Calculations on GaIn4As3Sb2 (space group Cm) with PET-OMAD-S+D3(BJ) (machine-learned potential) yield a V/N of 28.4 Å3/atom.

With LDA, we obtain for Pt3Pd3GeSi2 (space group P3) a DOS within ~0.4 eV of EF of 0.223 states/eV per atom.

With HSE06, we obtain for the (11-20) surface of RbK5P2 (space group P3m1) (5.7 Å film) an EA of 1.63 eV.

With r2SCAN, we obtain for the (001) In2Sc4O surface (space group I4/mmm) (22.6-Å-thick slab) an average distance from each atom to its closest neighbor of 2.488 Å, an extent of the slab's atomic coordinates along the surface normal of 19.98 Å and a shortest nearest-neighbor distance of 2.164 Å.